Computed values

Formula & Symmetry & Theory & Remark & Energy relative to the composition-weighted average of LaYO3 and LuYO3 in their P2/m forms [meV atom⁻¹] \\
\hline
monoclinic LaLuY2O6 & Pm, #6 & vdW-DF & doubtful: it includes the strain energy of another functional's geometry & 3.965 \\